First-principles data

We ran MACE-MPA-0 (machine-learned potential) on HfNbC₂ (space group P4/mmm, No. 123) (remark: without LO-TO splitting) and found that its highest zone-center phonon frequency is 589 cm-1.
When TiMn₄Al₈ (space group I4/mmm, No. 139) is calculated with PBE, the density is 4.407 g/cm³, the mean distance to the nearest neighbour is 2.540 Å, the lattice constant a is 8.637 Å, the lattice constant c is 4.884 Å and the mean distance from the Ti site to its 20 nearest neighbours is 3.117 Å.
When Sc₅PtSb₃ (space group P6₃/mcm, No. 193) is calculated with LDA, the density of states within about 0.4 eV of the Fermi level is 0.943 states/eV per atom.
We ran HSE06 on CrPtTe4 (space group P2/m) and found that its computed band gap is 0.0 eV.
When Mn2NiAg (space group P4/mmm) is calculated with LDA, the formation energy is 0.4 eV/atom.
We ran PBEsol on NbMoN₂ (space group P3̄m1, No. 164) and found that its density of states within about 0.2 eV of the Fermi level is 0.385 states/eV per atom.
When TaNbP₂ (space group Pc, No. 7) (biaxial ε∥ = -3%, (001) plane) is calculated with AM05, the computed band gap is 0.0 eV.
We ran r2SCAN on Ta₂NbWMo₂ (space group Cmm2, No. 35) ((100) biaxial strain, ε∥ = +1%, ε⊥ = 0) and found that its density of states within about 0.2 eV of the Fermi level is 0.707 states/eV per atom, its energy relative to the unstrained cell is 5.690 meV/atom and its mean in-plane stress, positive in tension is 5.244 GPa.
We ran AM05 on TiCu (space group P6̄m2, No. 187) and found that its density of states within about 0.2 eV of the Fermi level is 1.068 states/eV per atom and its mean Fermi velocity is 2.960 10⁵ m/s.
When HfN (space group P6₃/mmc, No. 194) (+0.8% [0001] uniaxial strain) is calculated with PBEsol, the density of states within about 0.2 eV of the Fermi level is 0.278 states/eV per atom.
We ran PBE on β-cristobalite SiO₂ (space group I4̄2d, No. 122) and found that its lattice constant a is 5.042 Å, its lattice constant c is 7.383 Å, its density is 2.127 g/cm³, its mean distance to the nearest neighbour is 1.626 Å and its shortest distance from Si to another atom is 1.626 Å. Experiment gives SiO2 (I-42d) a = 5.07, c = 7.17 Å (β-cristobalite). Experiment gives SiO2 (amorphous, fused quartz fiber) a density of 2.2 g/cm³.
We ran PET-OMat-S (machine-learned potential) on Ti₂TaNbW₄ (space group P2/m, No. 10) (+1.5% [100] uniaxial strain) and found that its energy relative to the unstrained cell is 1.694 meV/atom and its uniaxial stress, positive in tension is 2.136 GPa.